Simulation summary

According to r²SCAN, BaSr2In3Sn3H3 (R3) has an E<sub>form</sub> of -0.53 eV/atom.
According to PBEsol, Sc<sub>6</sub>O<sub>3</sub>N<sub>2</sub> (C2/m) has an E<sub>form</sub> of -2.52 eV/atom.